Computed values

rev-vdW-DF2//r²SCAN+rVV10 predicts that the removal of one surface atom as ZnBr2(g) on HBr-treated amorphous InGaZnO₄ (bare before treatment, 12.0 HBr/nm² adsorbed) (1.16 nm² surface cell) (remark: not checked against measurements; a rebuilt layer, which a real surface needn't reach; an upper bound; one patch of a glass that a learned potential made) has a removal energy (at the easiest site found, with any ligands taken from the surface) of 1.33 eV. RPBE//r²SCAN+rVV10 predicts that the removal of one surface atom as SiI2(g) on Si(100)-(2×1), with one H on each dimer atom, after replacing 5.1 H per nm² by I (1.18 nm² cell) (remark: not checked against measurements; an upper bound) has a removal energy (at the easiest site found, with any ligands taken from the surface) of 3.86 eV.